Simulation summary

MgPb$_{2}$SnS$_{4}$ [P2/m, no. 10] / LDA / volume: 23 Å³/atom
Nb$_{2}$Al [I4/mmm, no. 139] / r2SCAN+SOC / volume: 17 Å³/atom
NbPtIr$_{4}$ [F$\bar{4}$3m, no. 216] / PBEsol / volume: 16 Å³/atom
Li$_{2}$MgGeTe$_{4}$ [I$\bar{4}$, no. 82], -1% biaxial strain in the (001) plane / LDA / volume: 30 Å³/atom
Ca2CdO3 [Immm] / PBEsol / volume: 14 Å³/atom
MgGa$_{2}$Te$_{3}$Se [P1, no. 1] / PBEsol / volume: 30 Å³/atom
Zr$_{6}$C$_{2}$B [P$\bar{3}$1m, no. 162] / PBEsol / volume: 17 Å³/atom
InAlPAs [R3m, no. 160] / MS-PBEl / volume: 25 Å³/atom
η-Hf$_{3}$N$_{2}$, at 4.5 GPa / rMS-RPBEl / volume: 14 Å³/atom
Ta2MoCN2 [Pm] / PBEsol / volume: 11 Å³/atom
Cu2CdSiSe4 [Pmn21], -1% uniaxial strain along [100] / HSE06 / volume: 23 Å³/atom
MgYAl [P6$_{3}$/mmc, no. 194] / OFR2 / volume: 23 Å³/atom
Nb$_{4}$CuSn [I422, no. 97] / HISS / volume: 18 Å³/atom
MgScTi [P3m1, no. 156] / PBEsol / volume: 21 Å³/atom
Sr5MgO6 [C2/m], +3% biaxial strain in the (100) plane / r2SCAN+D3(BJ)-ATM / volume: 16 Å³/atom
MgTiNi2 [Fm-3m] / PET-OMat-S (machine-learned potential) / volume: 14 Å³/atom